Computed values

PBEsol on r²SCAN geometries run on nickel monosilicide (NiSi) [Pnma, No. 62], solute Pt atoms, chemical potentials bounded by the elemental phases or spontaneous vacancy formation, competing compounds not considered (remark: the same calculation in r2SCAN missed its lab check; may not be converged with the cell's size; this route is in doubt) finished: equilibrium activation energy of diffusion by Si vacancies, from its most stable site (Ni-rich) = 2.43 eV, equilibrium activation energy of diffusion by Si vacancies, from its most stable site (Si-rich) = 5.97 eV
RPBE on r²SCAN geometries run on TaSi2 [P6222], dissolved Ag, rich limits set by the pure elements or spontaneous vacancies, ignoring other compounds (remark: the same calculation in r2SCAN missed its lab check) finished: equilibrium activation energy of diffusion by Si vacancies, from its most stable site (Ta-rich) = 1.96 eV, equilibrium activation energy of diffusion by Si vacancies, from its most stable site (Si-rich) = 2.63 eV
r²SCAN run on tungsten disilicide (WSi2) [I4/mmm, No. 139], solute Mg atoms, chemical potentials bounded by the elemental phases or spontaneous vacancy formation, competing compounds not considered (remark: this method missed its lab check; may not be converged with the cell's size; this route is in doubt) finished: equilibrium activation energy of diffusion by Si vacancies, from its most stable site (W-rich) = 2.56 eV, equilibrium activation energy of diffusion by Si vacancies, from its most stable site (Si-rich) = 3.03 eV
PBEsol on r²SCAN geometries run on titanium disilicide (TiSi2) [Fddd, No. 70], solute Zn atoms, chemical potentials bounded by the elemental phases or spontaneous vacancy formation, competing compounds not considered (remark: the same calculation in r2SCAN missed its lab check) finished: equilibrium activation energy of diffusion by Si vacancies, from its most stable site (Ti-rich) = 2.61 eV, equilibrium activation energy of diffusion by Si vacancies, from its most stable site (Si-rich) = 3.61 eV